| crystal | space group | case | theory | result |
|---|---|---|---|---|
| NiCu2Al2 | - | (0001) film, about 10 Å thick (on the ordered crystal's own axes), with In for the outermost Al | HSE12s | theoretical Eg 0.0 eV |
| Ta3Si5C8 | P3m1 | - | hybrid DFT (HSE06) | density of states within about 0.4 eV of the Fermi energy 0.223 states/eV per atom |